First-principles data

## 2H-strontium nickelate
r2SCAN+U+rVV10, without spin-orbit coupling, averaged at 300 K, over all directions results
direction-averaged hole mass: 1.92 m_0

## ilmenite-type ZnTiO3 (space group R-3)
r2SCAN+rVV10, averaged at 300 K results
direction-averaged hole mass: 1.74 m_0

## Bi3ScS6 (space group R-3)
r2SCAN+rVV10, without spin-orbit coupling, averaged at 300 K, over all directions results
direction-averaged hole mass: 1.37 m_0

## Y6CrGe2S14 (space group P1)
r2SCAN+rVV10, without spin-orbit coupling, averaged at 300 K, over all directions results
direction-averaged hole mass: 10.43 m_0

## Ba2(O2)F2 (space group C2/m)
r2SCAN+rVV10, averaged at 300 K results
direction-averaged hole mass: 3.51 m_0

## chalcopyrite BeSiAs2 (space group I-42d)
r2SCAN, without spin-orbit coupling, averaged at 300 K, over all directions results
direction-averaged hole mass: 0.36 m_0

## Cd4BeSe5 (space group I-4)
r2SCAN+rVV10, without spin-orbit coupling, averaged at 300 K, over all directions results
direction-averaged hole mass: 0.81 m_0

## CdGa4As4S (space group R3m)
r2SCAN+rVV10, without spin-orbit coupling, averaged at 300 K, over all directions results
direction-averaged hole mass: 0.53 m_0

## ordered Hf0.5Ti0.5O2 (space group P-1)
r2SCAN, averaged at 300 K results
direction-averaged hole mass: 2.34 m_0

## NbBO4 (space group I41/amd)
r2SCAN+rVV10, averaged at 300 K results
direction-averaged hole mass: 2.02 m_0

## AlAsO4 (aluminum arsenate) (space group I-4)
r2SCAN+rVV10, averaged at 300 K results
direction-averaged hole mass: 13.99 m_0

## spinel cadmium indate
r2SCAN+rVV10, averaged at 300 K results
direction-averaged hole mass: 5.27 m_0

## Na2TiP2 (space group Ibam)
r2SCAN, averaged at 300 K, over all directions results
direction-averaged hole mass: 0.70 m_0

## Ni16SnSi15O48 (space group P1)
r2SCAN+U, without spin-orbit coupling, averaged at 300 K, over all directions results
direction-averaged hole mass: 9.43 m_0

## kesterite Ag2ZnGeS4 (space group I-4)
a calculation of effective masses (r2SCAN on HSE06's structure, without spin-orbit coupling) results
direction-averaged hole mass: 1.22 m_0
m_h* along the lightest direction: 1.07 m_0
maximum eigenvalue of the hole effective-mass tensor: 1.31 m_0
hole DOS mass: 1.90 m_0
separation ΔE between the top valence band and the next lower band at the hole band edge: 0.21 eV
minimum energy spacing between the highest and second-highest valence bands near the band edge: 0.14 eV

## Ag2ZnAlF7 (space group Imma)
r2SCAN+rVV10, averaged at 300 K results
direction-averaged hole mass: 24.13 m_0

## PbMgCdO4 (space group Imma)
r2SCAN+rVV10, averaged at 300 K results
direction-averaged hole mass: 4.35 m_0

## CuMgInTe3 (space group C2221)
r2SCAN+rVV10, without spin-orbit coupling, averaged at 300 K, over all directions results
direction-averaged hole mass: 0.72 m_0

## Sr3B2S6 (space group C2/c)
r2SCAN, averaged at 300 K, over all directions results
direction-averaged hole mass: 1.40 m_0

## eulytite (bismuth orthosilicate)
r2SCAN+rVV10, averaged at 300 K results
direction-averaged hole mass: 1.80 m_0

## PrMnO4 (space group I41/amd)
r2SCAN+rVV10, without spin-orbit coupling, averaged at 300 K, over all directions results
direction-averaged hole mass: 3.65 m_0

## Ba3HfTa4O15 (space group Pc)
r2SCAN+rVV10, averaged at 300 K results
direction-averaged hole mass: 3.64 m_0

## InGa2AlO6 (space group C2/c)
r2SCAN, averaged at 300 K, over all directions results
direction-averaged hole mass: 2.29 m_0

## BaSeO3 (space group P21/m)
r2SCAN, averaged at 300 K, over all directions results
direction-averaged hole mass: 2.24 m_0

## RbY2AgS4 (space group Cmcm)
r2SCAN+rVV10, without spin-orbit coupling, averaged at 300 K, over all directions results
direction-averaged hole mass: 0.88 m_0

## ZrMo2O8 (space group C2/c)
r2SCAN+rVV10, averaged at 300 K results
direction-averaged hole mass: 3.48 m_0

## PbGeO3 (space group R-3)
r2SCAN, averaged at 300 K, over all directions results
direction-averaged hole mass: 2.76 m_0

## Sr2Cu2CoO2S2 (space group I4/mmm)
r2SCAN+rVV10, without spin-orbit coupling, averaged at 300 K, over all directions results
direction-averaged hole mass: 2.30 m_0